{"formula": "Zn8S2TeSe5", "sg": "Pm", "xc": "GGA-PBEsol", "formation energy per atom [eV per atom]": -0.64}
{"formula": "CrLaS₃(010)", "sg": "Pnma, No. 62", "case": "7.5 Å thin film", "xc": "HSE", "valence band maximum below the vacuum level [eV]": 6.03}